Computed values

According to MACE-MPA-0 (machine-learned potential), Sn2Si7C in R3m has a formation energy of 0.2 eV per atom.
According to DFT (LDA), PdSnSe₃ in C2/m (remark: doubtful: it includes the strain energy of another functional's geometry) has a formation energy of -0.3 eV per atom.
According to DFT-HSE06, Ce₃Ni₂O₆ in I4/mmm (remark: doubtful: it includes the strain energy of another functional's geometry) has a formation energy of -2.9 eV per atom.
At the DFT-PBEsol level, Ag₃AuIn₈ in Pm3̄m shows a formation energy of -0.1 eV per atom.
According to r²SCAN+rVV10, CaLa2Au in R-3m (remark: doubtful: it includes the strain energy of another functional's geometry) has a formation energy of -0.3 eV per atom.
According to BEEF-vdW, TiRuIrPt in Pmmm has a formation energy of -0.6 eV per atom.
At the RPA@r²SCAN level, Hf2TiRh in P4/mmm shows a formation energy of -0.4 eV per atom.
At the SevenNet-l3i5 (machine-learned potential) level, AgIn₄AlSe₈ in P4̄2m shows a formation energy of -0.6 eV per atom.
At the MACE-MPA-0 (machine-learned potential) level, ordered InP₀.₂₅As₀.₂₅Sb₀.₅ in I4̄2m shows a formation energy of -0.2 eV per atom.
At the DFT (LDA) level, ordered Sn₀.₅Si₀.₁₂₅Ge₀.₃₇₅ in Pmm2 (remark: doubtful: it includes the strain energy of another functional's geometry) shows a formation energy of 0.1 eV per atom.
According to SevenNet-0+D3(BJ) (machine-learned potential), Ca2Mg2SeS3 in Amm2 has a formation energy of -1.8 eV per atom.
At the DFT-HSE06 level, Au₄ZrS₄ in I4̄2m shows a formation energy of -0.4 eV per atom.
At the PET-OMat-S (machine-learned potential) level, SrPdAl₃ in I4mm shows a formation energy of -0.5 eV per atom.
At the PET-MAD-S 1.6 (machine-learned potential) level, CaScTaIr₂ in I4̄m2 shows a formation energy of -0.7 eV per atom.
At the vdW-DF level, ordered Cd₀.₅Zn₀.₅Se₀.₇₅Te₀.₂₅ in C2 shows a formation energy of -0.6 eV per atom.
At the DFT-r2SCAN level, BaCaFe in P2₁/m shows a formation energy of 0.3 eV per atom.